First-principles data

PET-MAD-S 1.6 (machine-learned potential) predicts that a gallium atom occupying an antimony lattice site in Pd4Mg3Sb (R-3m) (1-in-4 replacement) has a substitutional energy of -0.38 eV.